DFT results

According to PBEsol on HSE06 geometries, O on As's site with added H (charge +2; 3.0 Å into the In0.5Ga0.5As from the interface; nearest its centre are H at 0.5 Å, O at 0.5 Å and Ga at 2.1 Å) in a stack of Al2O3 on As-terminated In0.5Ga0.5As(001) (remark: atoms' shifts narrowly missed their lab check; one small model of the interface; the alloy is an ordered stand-in) has a change in initial-state In 3d binding energy caused by the defect at one atom 3.9 Å from its centre of 0.35 eV, an average initial-state As 3d BE shift due to the defect for 3 atoms 4.0 Å from its center of 0.31 eV, a change in initial-state Ga 2p binding energy caused by the defect at one atom 4.1 Å from its centre of 0.31 eV, a change in initial-state In 3d binding energy caused by the defect at one atom 4.2 Å from its centre of 0.72 eV, a change in initial-state O 1s binding energy caused by the defect at one atom 4.2 Å from its centre of 0.28 eV and a change in initial-state Al 2p binding energy caused by the defect at one atom 4.4 Å from its centre of 0.24 eV.
At the PBEsol on HSE06 geometries level, an O vacancy (charge +2; 2.8 Å into the amorphous In3GaZn2O8 from the interface; nearest its centre are Zn at 2.2 Å, O at 2.3 Å and Ga at 2.5 Å) in a stack of a-Al2O3/a-In3GaZn2O8 stack (remark: atoms' shifts narrowly missed their lab check; one small model of the interface; includes a wider rearrangement of the stack; atoms move off their sites) shows an initial-state In 3d BE shift due to the defect for the atom with the lower of 2 distinct values 3.7 Å from its center of 0.15 eV, an initial-state contribution to the defect-induced In 3d binding-energy shift ΔEB of an individual atom 3.7 Å from the defect center (algebraically higher of 2 distinct shifts at that distance) of 0.31 eV, an initial-state O 1s BE shift due to the defect for the atom with the lower of 2 distinct values 3.7 Å from its center of -0.06 eV and an initial-state contribution to the defect-induced O 1s binding-energy shift ΔEB of an individual atom 3.7 Å from the defect center (algebraically higher of 2 distinct shifts at that distance) of 0.59 eV.
At the PBEsol on HSE06 geometries level, W on Ga's site with added H (charge +3; spin moment 1 μB; 2.7 Å into the amorphous InGa3Zn2O8 from the interface; nearest its centre are H at 1.6 Å, W at 1.6 Å and O at 2.0 Å) in a stack of amorphous Al2O3 on amorphous InGa3Zn2O8 (remark: atoms' shifts narrowly missed their lab check; one small model of the interface; includes a wider rearrangement of the stack; a lower structure may be missing) shows a change in initial-state In 3d binding energy caused by the defect at one atom 3.1 Å from its centre of 0.75 eV, a change in initial-state Ga 2p binding energy caused by the defect at one atom 3.2 Å from its centre of 0.63 eV, a change in initial-state O 1s binding energy caused by the defect at one atom 3.3 Å from its centre of 0.70 eV, a change in initial-state O 1s binding energy caused by the defect at one atom 3.4 Å from its centre of 0.49 eV, a change in initial-state O 1s binding energy caused by the defect at one atom 3.6 Å from its centre of 1.10 eV and an average initial-state Zn 2p BE shift due to the defect for 2 atoms 3.9 Å from its center of 0.42 eV.
According to PBEsol on HSE06 geometries, an O vacancy (charge 0; 5.2 Å into the amorphous InGaZnO4 from the interface; nearest its centre are In at 1.6 Å, Ga at 1.7 Å and In at 2.6 Å) in a stack of a-HfO2/a-InGaZnO4 stack (remark: atoms' shifts narrowly missed their lab check; one small model of the interface) has a change in initial-state In 3d binding energy caused by the defect at one atom 1.6 Å from its centre of 0.26 eV, a change in initial-state Ga 2p binding energy caused by the defect at one atom 1.7 Å from its centre of 0.27 eV, a change in initial-state In 3d binding energy caused by the defect at one atom 2.6 Å from its centre of 0.31 eV, an average initial-state O 1s BE shift due to the defect for 2 atoms 2.6 Å from its center of 0.07 eV, a change in initial-state Zn 2p binding energy caused by the defect at one atom 2.6 Å from its centre of 0.36 eV and a change in initial-state O 1s binding energy caused by the defect at one atom 2.7 Å from its centre of 0.44 eV.